Computed values

Crystal; Space group; System; Method; Remark; Result
scrutinyite (O₂Pb); -; phosphorus at an interstitial site; r2SCAN; with the framework broken; binding energy (BE) of one additional P atom 5.21 eV
Mg₃Se₂Te; No. 9; -; HSE06; -; "calculated direct gap E_g^dir 3.21 eV; calculated E_gap with SO coupling 3.05 eV; D_calc 3.47 g/cm^3; energy relative to the most stable decomposition products 16 meV/atom"
InNb₄₈Si₁₅; No. 1; -; r2SCAN; -; B_0 187 GPa
hexagonal perovskite Ba₅Nb₄O₁₅; -; (0001) slab; r2SCAN+rVV10; -; H₂O adsorption energy with the functional used in this calculation -0.92 eV
BaGeO₆Te; No. 188; -; r2SCAN; -; heat of formation -1.98 eV atom⁻¹
Pd₄Y₃; No. 148; (32̄1̄2) slab; r2SCAN; -; specific surface energy 1.26 J m⁻²
PtSe; No. 131; -; r2SCAN+rVV10; -; heat of formation -0.33 eV atom⁻¹
BaIn2; Imma; -; r2SCAN; -; B_0 35 GPa